Compound & Method & Remark & Formation energy (against CH4(g), NH3(g) and H2(g)) [eV] \\
\hline
CH2NC(CH3)NCH adsorbed on Al/Co-terminated CoAl(110) & optB88-vdW//rev-vdW-DF2 & the same calculation in rev-vdW-DF2 missed its lab check & 4.05 \\